At the DD-PBE0 level, a neutral O-site vacancy (site 3 of 4) in monoclinic ordered Mg0.125Zn0.875O [C2, no. 5] (32-atom cell) shows a calculated widest gap near the Fermi level of 3.358 eV and a calculated gap between filled and empty levels of 3.358 eV.

According to r²SCANh, chalcopyrite-type CuPN2 has a calculated widest gap near the Fermi level of 2.982 eV and a calculated gap between filled and empty levels of 2.982 eV.

At the M08-SO level, Ni substituting for Te (site 5 of 5) in In7Te10 [R32] (1 in 20) shows a calculated widest gap near the Fermi level of 3.151 eV and a calculated gap between filled and empty levels of 3.151 eV.

According to DFT (LDA), Lu substituting for Sr (site 2 of 2) in Sr2GeS4 [P21/m] (1 in 8) (remark: doubtful: the moment doesn't fit the electron count, so bands are partly filled on this k-mesh) has a calculated widest gap near the Fermi level of 1.079 eV and a calculated gap between filled and empty levels of 0.000 eV.

At the optB88-vdW level, orthorhombic K3TaSe2Po2 [Fmm2, no. 42] shows a calculated widest gap near the Fermi level of 1.309 eV and a calculated gap between filled and empty levels of 1.309 eV.

According to RS-DDH, a neutral O-site vacancy (site 4 of 8) in rhombohedral MgAl10O16 [R3m, no. 160] (27-atom cell) has a calculated widest gap near the Fermi level of 5.012 eV and a calculated gap between filled and empty levels of 5.012 eV.

At the HSE06+D3(BJ) level, In3Ga5Se8 [P3m1] shows a calculated widest gap near the Fermi level of 1.359 eV and a calculated gap between filled and empty levels of 1.359 eV.

At the CAM-B3LYP level, orthorhombic BiVO4 [Pnna, no. 52] shows a calculated widest gap near the Fermi level of 6.484 eV and a calculated gap between filled and empty levels of 6.484 eV.